DFT results

With TPSS, we obtain for magnesium silicon arsenide in Cm, No. 8 (remark: doubtful: it includes the strain energy of another functional's geometry) a formation enthalpy of -0.28 eV atom⁻¹.
With LDA, we obtain for PoGa2S4 in I4/m, No. 87 a formation enthalpy of -0.61 eV atom⁻¹.